Calculated properties

Compound  Symmetry  Theory  Result
BiZrTaO6  P-31c  r2SCAN  shortest Ta–O bond length 1.99 Å; shortest Zr–O bond length 2.10 Å; shortest Bi–O bond length 2.39 Å
cubic Ta₃Fe₃N  Fd3̄m  r2SCAN  Fe spin moment magnitude (with SOC) 2.64 Bohr magnetons; net spin moment with SOC 7.00 μB per formula unit